First-principles data

| Formula | Space group | Case | Functional | Interatomic distance of the most elongated Be-O neighbor pair at 38.5% applied shear strain [angstrom] |
|---|---|---|---|---|
| BeO | #186 | wurtzite, (0001)[2-1-10] shear, all other stress components relaxed | DFT-r2SCAN | 1.811 |